{"compound": "bare Mo(110) as against amorphous SiO2 with 4.1 × 10¹⁴ OH/cm²", "system": "initial uptake of MoOF4 after the inhibitor aniline (100 Pa; a layer with a one-molecule gap in each cell wherever it stays), precursor at 10 Pa", "method": "transition-state theory on rev-vdW-DF2//r²SCAN+rVV10 (no better than guessing on published processes)", "remark": "this method missed its lab check on sticking probabilities; first steps on ideal surfaces, not a film's selectivity; one patch of a glass that a learned potential made; the slab has a lower form; this approach missed its lab check on selectivity; uptake on Mo(110) may be too high", "log10 of the uptake rate on Mo(110) over that on SiO2 (250 °C)": 0.7, "log10 of the uptake rate on Mo(110) over that on SiO2 (400 °C)": 1.5, "log10 of the uptake rate on Mo(110) over that on SiO2 (550 °C)": 2.1}